Computed values

* willemite-II trisilicon tetranitride, substitutional C on the N site, 1 out of 16: PBE+D3(BJ) net spin moment of the cell 1 μB, largest spin moment on one atom 0.631 μB
* B2 ScRh in Pm-3m, no. 221, neutral vacant Rh site, periodic cell with 32 atoms: LDA (remark: doubtful) net spin moment of the cell 0.002 μB, largest spin moment on one atom 0.000 μB
* Ba2CoWO6 in Fm-3m, In substituting for Co, 1 in 4: PBE net spin moment of the cell 8 μB, largest spin moment on one atom 2.546 μB
* ilmenite-type MgSnO3 in R-3, In substituting for Sn, 1 in 8: PBE net spin moment of the cell 1 μB, largest spin moment on one atom 0.130 μB
* tetragonal AlVSe4 in I-4, no. 82, neutral vanadium antisite on the Al site, biaxially strained by +1.2% in the (001) plane, cell of 30 atoms: PBE net spin moment of the cell 2 μB, largest spin moment on one atom 1.024 μB
* rhombohedral ordered Ba0.5Sr0.5TiO3 in R3m, no. 160, neutral vacant Ti site (site 1 of 2), periodic cell with 30 atoms: PBE net spin moment of the cell 3.999 μB, largest spin moment on one atom 0.767 μB
* graphite (carbon) in P6_3/mmc, no. 194, Li substitutional (site 1 of 2), 2.08% Li doping: r2SCAN+rVV10 (remark: doubtful: the cell's symmetry or starting geometry may have kept it from a lower structure) net spin moment of the cell 3 μB, largest spin moment on one atom 0.459 μB
* monoclinic Ge2SiN4 in Cc, no. 9, neutral vacant Si site, periodic cell with 28 atoms: RPBE net spin moment of the cell 4.001 μB, largest spin moment on one atom 0.496 μB